Simulation summary

MgPd5Al4 (space group P4/mmm) | r2SCAN | lattice parameter a: 3.058 Å | cell parameter along the c axis: 15.57 Å | mass per unit volume: 7.579 g/cc | average nearest-neighbour interatomic distance: 2.634 Å | min. Mg–1NN distance: 2.798 Å | maximum first-shell bond length around magnesium: 3.207 Å
Zn$_{4}$Cd$_{2}$S$_{2}$TeSe$_{3}$ (space group Cm, monoclinic), uniaxial [001] strain of -1% | r2SCAN | average electron effective mass: 0.13 mₑ
cubic BaFeO3 (space group Pm-3m), +1.2% uniaxial strain along [001] | HSE06 | calculated E$_{gap}$: 0.00 eV
ReCoGe (rhenium cobalt germanide) (space group P$\bar{6}$2m, hexagonal), same cell size and shape as MnCoGe | PBEsol | average nearest-neighbour interatomic distance: 2.384 Å | average nearest-neighbor distance at the 11-coordinate Re site: 2.659 Å
ordered NiSe$_{1.5}$S$_{0.5}$ (space group Cm, monoclinic) | MACE-MPA-0 (machine-learned potential) (remark: doubtful: it includes the strain energy of another functional's geometry) | energy relative to the C2/m ordering with 42% unlike pairs: 1.401 meV atom⁻¹
Sc4Sb3Se (space group Cmmm) | PET-OMAD-S (machine-learned potential) | formation energy: -1.18 eV atom⁻¹
Ba$_{5}$P$_{2}$OSe (space group P4/mmm, tetragonal) | HSE06 | bulk modulus B$_{0}$: 41 GPa
LiLuPdGe (space group F-43m) | HSE06 | calculated E$_{g}$ (direct): 1.010 eV | hole eff. mass (directional harmonic avg.): 0.175 mₑ
TaMo intermetallic (space group C2/m, monoclinic) | optPBE-vdW | average volume per atom: 17.0 Å³ per atom
Ta3Mo5 (space group Imm2), -1% biaxial strain in the (100) plane | PBEsol | density of electronic states g(E) within roughly 0.2 eV on either side of the Fermi level: 0.479 states/eV per atom | strain-induced change in total energy: 5.374 meV atom⁻¹ | average in-plane normal stress (+ tensile, − compressive): -5.247 GPa
americium(III) oxychloride, freestanding sheet | HSE06 | net magnetic moment μ: 2.00 μ_B/atom
KIBr$_{2}$ (space group P6$_{3}$/mmc, hexagonal) | PBEsol | average volume per atom: 48.1 Å³ per atom